Calculated properties

PBEsol+U predicts that K2Li3AgV2O8 (space group P-4) (remark: doubtful) has a hole effective mass (harmonic mean over directions) of 5.536 m₀.
PET-MAD-S 1.6 (machine-learned potential) predicts that ordered Mg₀.₄Cd₀.₆Se₀.₄Te₀.₆ (space group Cm) has a VRH shear modulus G of 14.26 GPa, a Young's modulus (Voigt–Reuss–Hill average) of 38.32 GPa, a νH of 0.344, a polycrystalline longitudinal elastic wave velocity vl of 3.506 km/s, a speed of sound (shear waves, polycrystal) of 1.710 km/s and a Debye temperature derived from elastic moduli of 181.0 K.
HSE06 predicts that a (110) slab of Fe1 Ni1 (~10 Å slab cut parallel to {110} of the cubic parent structure, with Co occupying the outermost Fe sites) has a calculated electronic band gap of 0.0 eV.
MACE-MPA-0 (machine-learned potential) gives B2 Mg1 S4 (space group I4/m) an incompressibility of 40 GPa.